Compound  Space group  Theory  net spin moment [μB per atom]
La2CuIrO6  P-1  r2SCAN+rVV10  0.2
ZnBeSe2  I-42d  DFT-r2SCAN  0.0
MnCN2  P63/mmc, #194  DFT-HSE06  0.0
Lu2FeIr3  P63/mmc, #194  DFT-r2SCAN  0.0
cubic GeTe  Fm-3m  r2SCAN+D4  0.0
Tl2ThUO6  Fm-3m  r2SCAN+U  0.0
LiAlO2  P63mc  DFT-r2SCAN  0.0
Hf3TaC4  Pm-3m, #221  DFT-PBE  0.0
ZnF2  P3221, #154  PBE0  0.0
TaBS  R-3m, #166  r2SCAN+rVV10  0.0
K2Mg5Pb3  I4/mmm  DFT-r2SCAN  0.0
YFe2H3  R-3m, #166  DFT-r2SCAN  0.8
CaMoSiN4  I-4, #82  DFT-PBE  0.0
Sb  P63/mmc, #194  DFT-PBE  0.0
Na3AgSe2  R-3c, #167  DFT-r2SCAN  0.0
BaMn2O3  Immm, #71  r2SCAN+U  0.0
ThNiSb  Pnma, #62  DFT-r2SCAN  0.0
CsCoWCl6  Pmma, #51  r2SCAN+U+rVV10  0.0
HfIBr  Pnma, #62  r2SCAN+rVV10  0.0
NaNO3  Pnma, #62  r2SCAN+rVV10  0.0
Sr3WO6  Fm-3m, #225  DFT-r2SCAN  0.0
Li3Cr4O8  R-3m  r2SCAN+U  0.0
MnVO3(PO4)  P1, #1  r2SCAN+U  0.0
BiHgO3  R3, #146  r2SCAN+D4  0.0
TlBiO2  P-4, #81  r2SCAN+rVV10  0.0
Li2MoO4  Fddd  DFT-PBE  0.0
ZnVO3  I4mm, #107  DFT-r2SCAN  0.0
Ta5Al3B  P63/mcm, #193  DFT-PBE  0.0
Ag2CdGeS4  Pmn21, #31  DFT-r2SCAN  0.0
HfTi5Al3  P-6m2, #187  DFT-r2SCAN  0.0
SOCl2·H2O  P21, #4  r2SCAN+D4  0.0
ZrWSi  Pnma, #62  DFT-PBE  0.0